Calculated properties

C9H (C2/m); r2SCAN meta-GGA; density: 2.23 g/cc; decomposition energy (negative if stable): 87 meV/atom; atomization energy per atom: 7.03 eV per atom; density of states at the Fermi energy: 0.01 per eV per atom
ScSeBr (Pmmn); r2SCAN+D4; density: 4.17 g/cc; decomposition energy (negative if stable): 3 meV/atom
alpha-calcium pentafluoroaluminate (C2/c); r2SCAN+rVV10; density: 2.98 g/cc; decomposition energy (negative if stable): 14 meV/atom; atomization energy per atom: 5.54 eV per atom
half-Heusler LiInSn; r2SCAN meta-GGA; density: 5.26 g/cc; decomposition energy (negative if stable): -43 meV/atom; atomization energy per atom: 2.71 eV per atom
HZO (Pm); r2SCAN meta-GGA; density: 8.19 g/cc; decomposition energy (negative if stable): 37 meV/atom; atomization energy per atom: 7.64 eV per atom
ScZrCo (Fmmm); r2SCAN meta-GGA; density: 5.76 g/cc; decomposition energy (negative if stable): 86 meV/atom; atomization energy per atom: 4.96 eV per atom; density of states at the Fermi energy: 0.64 per eV per atom
TlGaCr2O8 (C2/m); r2SCAN meta-GGA; density: 4.61 g/cc; decomposition energy (negative if stable): -29 meV/atom; atomization energy per atom: 4.67 eV per atom
CuPt-ordered Ga2AsP; r2SCAN meta-GGA; density: 4.74 g/cc; decomposition energy (negative if stable): 10 meV/atom; atomization energy per atom: 3.46 eV per atom
RaBa (Pm-3m); DFT (PBE); density: 4.52 g/cc; atomization energy per atom: 1.60 eV per atom; density of states at the Fermi energy: 1.16 per eV per atom
CaBiI (P4/nmm); r2SCAN+rVV10; density: 6.44 g/cc; decomposition energy (negative if stable): 24 meV/atom; atomization energy per atom: 3.28 eV per atom; density of states at the Fermi energy: 0.16 per eV per atom
NaGaTeS (Ima2); r2SCAN+rVV10; density: 4.23 g/cc; atomization energy per atom: 3.29 eV per atom
YbCu5 (P6/mmm); BEEF-vdW; density: 8.66 g/cc; density of states at the Fermi energy: 0.61 per eV per atom
CsSnICl2 (P4/mbm); r2SCAN+rVV10; density: 4.05 g/cc; decomposition energy (negative if stable): 36 meV/atom; atomization energy per atom: 3.13 eV per atom
lithium nickel oxide (I4_1/amd); r2SCAN+U; density: 4.92 g/cc; decomposition energy (negative if stable): 30 meV/atom; density of states at the Fermi energy: 0.15 per eV per atom [experimental value: LiNiO2 (layered, R-3m): density 4.8 g/cm³ (theoretical (crystallographic) density)]
HgPt2Te4 (Fd-3m); r2SCAN+rVV10; density: 9.37 g/cc; atomization energy per atom: 3.54 eV per atom; density of states at the Fermi energy: 0.438 per eV per atom
BaTh(BO3)2 (R-3); r2SCAN meta-GGA; density: 5.38 g/cc; decomposition energy (negative if stable): 43 meV/atom; atomization energy per atom: 6.98 eV per atom
lithium tantalate (Pnna); r2SCAN meta-GGA; density: 7.08 g/cc; decomposition energy (negative if stable): 36 meV/atom; atomization energy per atom: 6.52 eV per atom [experimental value: LiTaO3 (R3c): density 7.454 g/cm³]
CsCl-type nickel monosilicide; r2SCAN meta-GGA; density: 6.57 g/cc; decomposition energy (negative if stable): 239 meV/atom; atomization energy per atom: 4.90 eV per atom; density of states at the Fermi energy: 0.21 per eV per atom [experimental value: NiSi (B31 (MnP type), Pnma): density 5.86 g/cm³]
Zr2PdN (Cmcm); r2SCAN meta-GGA; density: 8.13 g/cc; decomposition energy (negative if stable): 41 meV/atom; atomization energy per atom: 6.35 eV per atom; density of states at the Fermi energy: 0.83 per eV per atom
K2NiP2 (Cmcm); r2SCAN meta-GGA; density: 2.71 g/cc; decomposition energy (negative if stable): -35 meV/atom; atomization energy per atom: 3.21 eV per atom
HfAuAl (P63/mmc); r2SCAN+rVV10; density: 12.55 g/cc; atomization energy per atom: 5.32 eV per atom; density of states at the Fermi energy: 0.59 per eV per atom
LaBi2O4Cl (P4/mmm); r2SCAN+rVV10; density: 7.76 g/cc; decomposition energy (negative if stable): -57 meV/atom; atomization energy per atom: 5.00 eV per atom
Na2BaH3Cl (I4mm); rev-vdW-DF2; density: 2.64 g/cc
Sr2BiNbO6 (Pc); r2SCAN meta-GGA; density: 6.43 g/cc; decomposition energy (negative if stable): 38 meV/atom; atomization energy per atom: 5.63 eV per atom
SnTaS2 (P6_3/mmc); DFT (PBEsol); density: 7.40 g/cc; density of states at the Fermi energy: 0.23 per eV per atom [experimental value: density 7.31 g/cm³ (density from cell, neutron powder diffraction)]
NiAlSi (F-43m); r2SCAN meta-GGA; density: 4.59 g/cc; decomposition energy (negative if stable): -10 meV/atom; atomization energy per atom: 4.83 eV per atom; density of states at the Fermi energy: 0.33 per eV per atom
Th3Pt2AuAl3 (P-62m); r2SCAN meta-GGA; density: 11.55 g/cc; atomization energy per atom: 5.79 eV per atom; density of states at the Fermi energy: 0.608 per eV per atom
alpha-BeI2 (Ibam); r2SCAN+rVV10; density: 4.28 g/cc; atomization energy per atom: 2.90 eV per atom [experimental value: density 4.325 g/cm³ (orthorhombic, 298 K); BeI2 (phase not stated): cohesive energy 179.9 kcal/mol]
ScPtH3 (Cmcm); r2SCAN meta-GGA; density: 8.96 g/cc; decomposition energy (negative if stable): 32 meV/atom; atomization energy per atom: 3.93 eV per atom; density of states at the Fermi energy: 0.28 per eV per atom
Lu6YOs3 (P4/mmm); r2SCAN meta-GGA; density: 11.84 g/cc; decomposition energy (negative if stable): 37 meV/atom; atomization energy per atom: 5.73 eV per atom; density of states at the Fermi energy: 0.51 per eV per atom
NaPaO3 (R-3); DFT (PBEsol); density: 6.39 g/cc
trisodium phosphate (C2); r2SCAN+rVV10; density: 2.66 g/cc; atomization energy per atom: 4.65 eV per atom [experimental value: Na3PO4 (P-421c): cohesive energy 3550.7 kJ/mol (298 K)]